DFT results

crystal	system	method	remark	result
a-InGaZnO (In:Ga:Zn = 1:1:4)	Zn atom (bonded to 4 O at 1.94 to 1.99 Å) (the higher in coupling of 2 such), quenched, defect-free, sample ID 3	LAK on r2SCAN geometries	such values missed their lab check; a learned potential made the glass	QCC C_Q for Zn-67 15.9 MHz
InGaZnO<sub>4</sub> in a low-density amorphous state at 5.24 g/cm³	In atom (bonded to 6 O; 3.89 Å from the defect) at interstitial H (charge -1; as a hydroxyl; nearest metals Zn at 2.7 Å, In at 2.8 Å, Ga at 2.8 Å, In at 3.0 Å and Zn at 3.1 Å)	LAK on r2SCAN geometries	such values missed their lab check, which had only other elements; a learned potential made the glass; metals trap two of the electrons, and in HSE06 such forms are almost never as stable as charge +1; includes a lasting rearrangement of the glass; the sign means little, as η is near 1	¹¹⁵In NMR quadrupolar coupling parameter C_Q 97 MHz
ferroelectric lithium metaniobate	Sb-for-Li substitution (SbLi)	r2SCAN with HSE06 band edges	-	zero-phonon line for hole capture in charge state +2 2.98 eV; reorganization energy for hole capture by the q = +2 defect 1.13 eV; average vibrational quantum for hole capture by a center of charge +2 59 meV; lower-bound estimate of the Huang–Rhys parameter S for hole trapping in charge state +2 19.3; classical barrier ΔE<sub>b</sub> for non-radiative hole capture in the +2 charge state 0.75 eV; full width at half maximum of the emission band at 300 K for hole capture at charge +2 0.67 eV
bare, unpassivated (001) surface of the monoclinic polymorph of HfO<sub>2</sub>	C atom (in C5H7O2; bonded to O and 2 C; one of 2 alike) of reacted acetylacetone (enol) (split into C5H7O2 (on Hf) and H (on O)), surface coverage 0.95 nm⁻²	r2SCAN on r2SCAN+rVV10 geometries	the surface is metastable, as it has a lower form; other products may be lower	Bader atomic charge q(C) in the electronic ground state 0.76 e; spread of the C 1s initial-state shifts across like atoms (highest minus lowest) 0.06 eV
reaction Cu(acac)2* → Cu(CH3C(O)CHC(CH2)O)(acac)* + H* on Al-terminated θ-CuAl2(001) precovered with 2.7 C2H5 per nm²	1.83 nm² cell, acac: acetylacetonate	optB88-vdW//rev-vdW-DF2	the same calculation in rev-vdW-DF2 missed its lab check on clean surfaces' barriers; the surface itself rearranges	apparent activation energy relative to the gas-phase reactant -4.01 eV; transition-state energy relative to that on the clean surface, both referenced to the gas phase -0.21 eV
Ge-centred dangling bond with Si₂Ge back-bonds near the SiO<sub>2</sub>/Si<sub>0.75</sub>Ge<sub>0.25</sub>(001) interface with Si<sub>0.75</sub>Ge<sub>0.25</sub> at its own relaxed lattice constant	depth in Si<sub>0.75</sub>Ge<sub>0.25</sub> = 0.9 Å, relative to interface 1	HSE06	one site in one model; shallow levels aren't counted	equilibrium trap charge state with the Fermi level at E<sub>v</sub> of Si<sub>0.75</sub>Ge<sub>0.25</sub> 0.00 e; equilibrium charge state with E<sub>F</sub> at the conduction band edge of Si<sub>0.75</sub>Ge<sub>0.25</sub> -1 e
[Ga(C<sub>6</sub>H<sub>4</sub>O<sub>2</sub>)(OH)(H<sub>2</sub>O)<sub>3</sub>](aq)	octahedral, singlet, ligand bound by 2 phenolic O; ligand, in any protonation state: catecholate	ωB97M-V/SMD//B3LYP-D4 with no outer waters	-	Wiberg bond order from Ga to the ligand's phenolic O 0.51; Wiberg index for the gallium–hydroxide bond 0.65; lowest Ga–OH2 Wiberg bond index 0.29; max Wiberg BO for Ga–aqua bonds 0.30
the reaction cyclo[C(CH3)N(CH3)SiHN(CH3)]* → SiHN(C(CH3)(NCH3))(CH3)* on Ir(111)	-	rev-vdW-DF2	not checked against measurements	ΔE<sub>rxn</sub> (species adsorbed separately) 0.09 eV